Computed values

We ran r2SCAN+D4 on Sb3SeS3 in P-1 and found that its shear modulus is 9 GPa and its Young's modulus is 22 GPa.